Computed values

Compound; Symmetry; Theory; Calculated least direct gap [eV]; Calculated band gap with spin-orbit coupling [eV]
NaPbMoF6; P-31c; r2SCAN+U; 3.93; 3.33